{"formula": "ordered Mg0.25Cd0.25Hg0.5Se", "sg": "I-42m", "xc": "SOGGA11", "lowest optical phonon at the zone centre (negative if imaginary) [cm⁻¹]": 28.09}
{"formula": "Bi1 I2 La1 O2", "sg": "P4mm", "xc": "r2SCAN+D3(BJ)", "lowest optical phonon at the zone centre (negative if imaginary) [cm⁻¹]": 18.31}
{"formula": "Mo2GaC MAX phase", "sg": "P63/mmc", "case": "+1% uniaxial strain along [1-100]", "xc": "PET-OMat-S (machine-learned potential)", "lowest optical phonon at the zone centre (negative if imaginary) [cm⁻¹]": 74.39}
{"formula": "In4AlPAs4", "sg": "R3m", "case": "-2% uniaxial strain along [11-20]", "xc": "r²SCAN", "lowest optical phonon at the zone centre (negative if imaginary) [cm⁻¹]": 34.27}